Simulation summary

At the r²SCAN+rVV10 level, SnUTe (P4/nmm) shows a density of states at the Fermi level of 0.94 per eV per atom.